In5Ga2P4As3 in R3m | PET-OMat-S (machine-learned potential) | atomic volume: 26.2 Å³ per atom
W5Nb in Cmmm | MACE-MPA-0 (machine-learned potential) | lowest zone-centre optic mode frequency (negative when imaginary): 58.84 cm^-1
calcium tungsten molybdenum oxide Ca2WMoO8 in C2, +1% equibiaxial strain in (010) | PBE | longest center-to-vertex distance in the O coordination polyhedron: 1.938 Å | out-of-plane strain ε⊥ for the (010) orientation: -1.476 %
ordered TiSi0.75Ge0.25 in P2/m | PBEsol | calculated VBM–CBM gap: 0.00 eV